DFT results

According to DFT-HSE06, a nitrogen–phosphorus defect pair (N_O–P_Si) in alpha-quartz SiO2 (charge +1, spin 1/2, about C1 symmetry, nucleus: O with 2 Si at 1.60 to 1.62 Å, 2.7 Å from the atom with the most spin) has a principal ¹⁷O hyperfine value (smallest in size) of 0.96 MHz, a principal ¹⁷O hyperfine value (middle in size) of 1.35 MHz, a principal ¹⁷O hyperfine value (largest in size) of -6.69 MHz and a core-polarization part of the isotropic ¹⁷O hyperfine coupling of 1.97 MHz. At the DFT-HSE06 level, a gold-for-hafnium substitution in monoclinic HfO2 (#14) (charge -2, spin 1/2, about C1 symmetry, nucleus: O with 3 Hf at 2.08 to 2.22 Å and 1 Au at 2.09 Å, 2.09 Å from the atom with the most spin) shows a principal ¹⁷O hyperfine value (smallest in size) of -35.9 MHz, a principal ¹⁷O hyperfine value (middle in size) of -36.1 MHz, a principal ¹⁷O hyperfine value (largest in size) of -73.6 MHz and a core-polarization part of the isotropic ¹⁷O hyperfine coupling of 9.68 MHz.